DFT results

[r2SCAN+rVV10] Ag3SbSe4 (I-42m, no. 121): closest Sb–Se contact distance = 2.53 Å, closest Ag–Se contact distance = 2.61 Å
[HSE] nickel iridium selenide (NiIr2Se4) (Fd-3m, no. 227): calculated E_gap = 0.00 eV
[r2SCAN+U] HfMoO4 (C2/m): hafnium electric field gradient (Vzz) = 16.6 ×10²¹ V/m², quadrupole asymmetry parameter for hafnium = 0.59, magnitude of the Hf quadrupole coupling constant = 1356 MHz, highest pure quadrupole resonance frequency of hafnium = 280 MHz, molybdenum electric field gradient (Vzz) = -9.78 ×10²¹ V/m², quadrupole asymmetry parameter for molybdenum = 0.29
[r²SCAN] lanthanum scandium zirconium oxide (LaSc2ZrO) (P4/mmm, no. 123): average atomic basin volume of lanthanum from Bader analysis = 26.1 Å^3, average atomic basin volume of scandium from Bader analysis = 14.9 Å^3, average atomic basin volume of zirconium from Bader analysis = 34.5 Å^3, average atomic basin volume of oxygen from Bader analysis = 12.5 Å^3
[r2SCAN+rVV10] Sr5SnS6 (C2/m): B/G = 1.64, longitudinal wave velocity = 5.10 km/s, vt = 2.96 km/s, average sound speed v_avg = 3.28 km/s, Debye characteristic temperature = 326 K, lower limit of lattice thermal conductivity = 0.68 W m-1 K-1
[HSE] Cu2P3O9 (Cmcm, no. 63): max. abs. magnetic moment per Cu atom (within atomic spheres) = 0.42 Bohr magnetons
[HSE] CoSbAsO6 (P-31c, no. 163): calculated E_gap = 3.54 eV
[r²SCAN] intermetallic HfNiPtZn (I-4m2, no. 119): R at λ = 450 nm = 53 %, R at λ = 550 nm = 56 %, R at λ = 633 nm = 55 %, R at λ = 650 nm = 55 %
[r2SCAN+rVV10] calcium silver tin phosphide (Ca3Ag2Sn2P4) (P-3m1, no. 164): elastic stiffness C11 = 114 GPa, elastic stiffness C12 = 61.1 GPa, elastic stiffness C13 = 20.0 GPa, elastic stiffness C33 = 62.0 GPa, elastic stiffness C44 = 13.2 GPa, elastic stiffness C14 = -0.7 GPa
[r2SCAN+rVV10] cesium thallium bromide (Cs2Tl3Br5) (C2/m, no. 12): electron effective mass along the b axis = 0.61 m_e, electron mass 2° off the c-axis = 0.95 m_e, electron effective mass at 2° from the normal to the bc plane = 4.2 m_e
[r²SCAN] Hf2CoPdCu2Al2 (P-4m2): hafnium electric field gradient (Vzz) = 1.03 ×10²¹ V/m², quadrupole asymmetry parameter for hafnium = 0.81, magnitude of the Hf quadrupole coupling constant = 83.8 MHz, highest pure quadrupole resonance frequency of hafnium = 16.7 MHz, cobalt electric field gradient (Vzz) = 0.34 ×10²¹ V/m², quadrupole asymmetry parameter for cobalt = 0.15
[r²SCAN] HfTi5Ga6 (Immm): mean Bader charge on hafnium atoms = 0.91 e, mean Bader charge on titanium atoms = 0.95 e, mean Bader charge on gallium atoms = -0.95 e